Ni2CuAg3 (Amm2) was studied in r²SCAN+rVV10 (remark: doubtful: it includes the strain energy of another functional's geometry), where its mixing energy relative to NiCu2 and NiAg2 in the I4/mmm structure equals 46.69 meV atom⁻¹.
Within r²SCAN+rVV10, AgCuNi (Cmcm, No. 63) (remark: doubtful: it includes the strain energy of another functional's geometry) is found to have a mixing energy relative to NiCu2 and NiAg2 in the I4/mmm structure of 64.79 meV atom⁻¹.